[MACE-MPA-0 (machine-learned potential)] Y2MgSiO6 (No. 87): volume = 10.5 Å³ per atom
[PBEsol] Al2RuCo3 (No. 99): electronic DOS in a window of about ±0.4 eV centered on the Fermi energy = 0.941 states/eV per atom, degree of spin polarisation around EF = -39.80 %, highest Γ-point phonon frequency of the simulation cell = 379.3 1/cm, largest atomic spin magnetic moment = 1.431 Bohr magnetons